## Hf0.5Zr0.5O2:Ca (6.25 cat%) in the monoclinic P21/c phase with compensating V_O on 3.12% of sites, lattice-matched to the polar phase's (001) plane under 0% biaxial strain, own minimum-energy orientation, cation disorder from a single Hf15Zr15Ca2O62 SQS
PBEsol results
remark: not checked against measurements
theoretical band-gap energy (counting any defect levels): 3.76 eV

## layered hexagonal (held flat) AlN with B on 4.17% of the cation sites, stress-free, one quasi-random Al46B2N48 cell
r²SCAN results
remark: the same calculation in HSE06 missed its lab check
theoretical band-gap energy (counting any defect levels): 3.74 eV

## BaZrO3 perovskite, (111) layer biaxially strained by +2%, R-3c space group
HSE06 on r2SCAN+rVV10 geometries results
remark: not checked against measurements
theoretical band-gap energy: 4.47 eV

## wurtzite MgO with 4 Be for Mg in 16 formula units, one SQS supercell relaxed to zero stress, P1 symmetry
HSE06 on r2SCAN+rVV10 geometries results
remark: not checked against measurements; the wurtzite cell's phonons weren't tested
theoretical band-gap energy: 5.64 eV

## ZrO2 doped with 12.5% Mo (cation-site basis) in the polar orthorhombic Pca2_1 phase, with 6.25% cation vacancies (cation-site basis) as charge compensation, zero external stress, random alloy modelled by one Zr26Mo4O64 SQS
HSE06 on r2SCAN+rVV10 geometries results
remark: not checked against measurements
theoretical band-gap energy (counting any defect levels): 3.63 eV

## a parallel bilayer of H-MoTe2 in AbA BcB stacking, under a vertical pressure of 0.5 GPa, sites lettered from the bottom, anions in capitals
HSE06 on r2SCAN+rVV10 geometries results
remark: not checked against measurements
theoretical band-gap energy: 1.45 eV

## wurtzite Al0.67Sc0.33N alloyed with La at 16.7% of the cation sites, (0001) film under +2% biaxial strain, one quasirandom Al24Sc16La8N48 supercell, lowest of the unconstrained polarization-reversal paths found, 48 f.u. reversed
HSE06 on r2SCAN+rVV10 geometries results
theoretical band-gap energy (at the transition state): 3.29 eV

## Ge:ZrO2 in the antipolar Pbca phase, 6.25 cation% Ge, lattice-matched to the polar phase's (001) plane under -2% biaxial strain, own minimum-energy orientation, cation disorder from a single Zr30Ge2O64 SQS
HSE06 on r2SCAN+rVV10 geometries results
remark: not checked against measurements
theoretical band-gap energy (counting any defect levels): 5.01 eV

## O-doped wurtzite AlN with O on 6.25% of anion sites and charge-compensating vacancies on 2.08% of cation sites, Al47N45O3 cell at its equilibrium lattice parameters
HSE06 on r2SCAN+rVV10 geometries results
remark: this method missed its lab check
theoretical band-gap energy (counting any defect levels): 4.64 eV

## tetragonal (P42/nmc) ZrO2 co-doped with 12.5 at.% Ga and 12.5 at.% Ta (cation basis), zero external stress, random alloy modelled by one Zr24Ga4Ta4O64 SQS
HSE06 on r2SCAN+rVV10 geometries results
remark: not checked against measurements
theoretical band-gap energy (counting any defect levels): 5.27 eV

## layered hexagonal (held flat) GaN with La on 8.33% of the cation sites, clamped to the wurtzite phase's (0001) plane at +2% biaxial strain, one quasi-random Ga44La4N48 cell
PBEsol results
remark: the same calculation in HSE06 missed its lab check
theoretical band-gap energy (counting any defect levels): 1.45 eV

## antipolar orthorhombic (Pbca) Hf0.5Zr0.5O2 with Ga on 6.25% of the cation sites and F on 3.12% of the anion sites, stress-free, one quasi-random Hf15Zr15Ga2O62F2 cell
r²SCAN results
remark: not checked against measurements
theoretical band-gap energy (counting any defect levels): 4.28 eV